Simulation summary

SrRuSn<sub>3</sub> (space group I4mm) by PBEsol → heat of formation -0.38 eV per atom
MgTiPdIn (space group P4mm) by BEEF-vdW → heat of formation -0.34 eV per atom
PdAg3 (space group Pmmn) by r2SCAN → heat of formation -0.07 eV per atom
SnGeTe3 (space group P-31m) by r2SCAN+rVV10 → heat of formation -0.16 eV per atom
HfVO<sub>4</sub> (space group I4<sub>1</sub>md) by PBEsol → heat of formation -2.87 eV per atom
LaPdAgSn2 (space group P4/nmm) by HSE06 (remark: doubtful: it includes the strain energy of another functional's geometry) → heat of formation -0.77 eV per atom
IrCoNi<sub>2</sub>Al<sub>4</sub> (space group I4mm) by HSE06 (remark: doubtful: it includes the strain energy of another functional's geometry) → heat of formation -0.72 eV per atom
IrAl<sub>6</sub>Si<sub>2</sub> (space group P-62m) by HSE06 (remark: doubtful: it includes the strain energy of another functional's geometry) → heat of formation -0.33 eV per atom
Mn<sub>4</sub>CoTe<sub>6</sub> (space group R-3) by PET-OMat-S (machine-learned potential) → heat of formation -0.15 eV per atom
La<sub>4</sub>B<sub>2</sub>O<sub>3</sub>N<sub>2</sub> (space group Cm) by TPSS (remark: doubtful: it includes the strain energy of another functional's geometry) → heat of formation -2.07 eV per atom
CrMoRu<sub>6</sub>Al<sub>4</sub> (space group Amm2) by OFR2 → heat of formation -0.49 eV per atom
V<sub>4</sub>ZnGeC<sub>2</sub> (space group P-6m2) by HSE06 (remark: doubtful: it includes the strain energy of another functional's geometry) → heat of formation -0.52 eV per atom
ZrV2SnSe8 (space group C2), sheet, 1 layer by HSE06+D3(BJ) (remark: doubtful: it includes the strain energy of another functional's geometry) → heat of formation -0.69 eV per atom
HfTiNiSi3 (space group Amm2) by MACE-MPA-0 (machine-learned potential) → heat of formation -0.55 eV per atom
Ti<sub>6</sub>NbMoCo<sub>4</sub> (space group I4/mmm) by LDA (remark: doubtful: it includes the strain energy of another functional's geometry) → heat of formation -0.30 eV per atom
TiP2S6 (space group R3), sheet, 1 layer by rVV10 → heat of formation -0.61 eV per atom